DFT results

## aluminum nitride, gallium dopant on an aluminum site complexed with a calcium dopant on an aluminum site, charge 0, spin 1/2, about C1 symmetry, nucleus: Al with 4 N at 1.87 to 1.90 Å, 4.51 Å from the atom with the most spin
HSE06 results
remark: rough, as it's sensitive to the k-mesh; the isotropic part lacks core polarization
isotropic ²⁷Al hyperfine coupling a: 3.11 MHz
axial ²⁷Al hyperfine coupling b (A∥ = a + 2b): 1.63 MHz

## α-aluminum oxide (R-3c, #167), fluorine dopant on an oxygen site complexed with a calcium dopant on an aluminum site, charge +1, spin 1/2, about C1 symmetry, nucleus: Al with 6 O at 1.85 to 1.97 Å, 1.87 Å from the atom with the most spin
r²SCAN on HSE06 geometries results
remark: the isotropic part lacks core polarization
isotropic ²⁷Al hyperfine coupling a: -11.4 MHz
axial ²⁷Al hyperfine coupling b (A∥ = a + 2b): 0.65 MHz